DFT results

* Fe₃MnNb₄ [Im3̄m]: RPA@PBEsol (remark: doubtful: it includes the strain energy of another functional's geometry) NbMn–NbFe mixing energy (Pm3̄m endmembers as reference) 7.108 meV per atom
* AgGe₄Pt₃Y₂ [P4̄m2], neutral platinum antisite on the yttrium site, vs. pure elements, 30 atoms/cell: r2SCAN ΔEf 3.99 eV
* L12 FePt3 [Pm-3m], Rh substituting for Fe, 1 in 8: PBEsol+DMFT (remark: not the ground state) max. long-lived d moment (PM state) 2.934 μB, largest instantaneous d-electron local moment 3.067 μB
* Au₂CaMg [R3̄m], (112̄0) face, 9.3-Å-thick slab: HSEsol calculated band gap 0.00 eV
* Cl₄Sc₄Se₃Te [Fmm2]: HSE06+D3 ρ 3.610 g/cm³, mean nearest-neighbour distance 2.580 Å, lattice parameter along the a axis 7.553 Å, b 10.95 Å, unit cell dimension c 15.26 Å, average distance from Se to its 4 nearest neighbors 2.710 Å
* Hf₃InZn₂, thin film exposing the (101) face, t_film ≈ 12 Å, surface ∥ parent {301}_tet, Ag replacing the outermost Zn: HSEsol work function 3.96 eV
* Al₃AsP₂ [Pm], neutral phosphorus antisite on the aluminum site (site 3 of 6), cell size N_atoms = 48: HSE06 calculated max. energy gap near EF 0.972 eV, calculated occupied-unoccupied gap 0.548 eV
* tetragonal silicon(IV) sulfide [I4̄2d], iron substitutional on silicon, 1 out of 8: mBEEF total magnetization of the cell 4.001 μB, highest spin magnetic moment among all atomic sites 3.218 μB
* Rh₂Sc₇Se₂ [Imm2]: PBEsol formation energy from the elements -1.02 eV atom⁻¹
* Ga₂Mn₂Sn [P3̄m1], (0001) face, 5.0-Å-thick slab: LDA (remark: doubtful: it includes the strain energy of another functional's geometry) γ_surf 1.78 J/m2
* AlPd₂Sr [Pmmn], (0 1 0) face, 13.7-Å-thick slab: PBEsol work function 3.72 eV
* Ni₃Ta [R3̄m], (0001) face, 12.8-Å-thick slab: r2SCAN DOS within ~0.2 eV of EF 0.398 states/eV per atom
* Mn5Si3-type Si₃Y₅, zirconium substitutional on yttrium (8-fold site), 1 out of 20: r2SCAN substitutional energy 0.32 eV
* Al₃BaPt₂Sr [Cm]: r2SCAN formation energy from the elements -0.85 eV atom⁻¹
* In2SnMoO8 [Cmmm], neutral Sn-on-In antisite, 24-atom cell, from the pure elements: r2SCAN (remark: doubtful: a missing or small moment may come from starting with too little spin, or none) ΔEf -0.25 eV
* Al₃Cu₈ [C2/m]: SevenNet-0 (machine-learned potential) formation energy from the elements -0.21 eV atom⁻¹